- alpha-quartz SiO₂, (Zr_{Si} + Al_{Si}) complex, charge 0, spin 1/2, about C1 symmetry, nucleus: Si with 4 O at 1.60 to 1.62 Å, 5.45 Å from the atom with the most spin: DD-PBE0 on HSE06 geometries (remark: HSE06, which gave the structure, may spread the hole too far) Voronoi spin population of the atom 0.000 electrons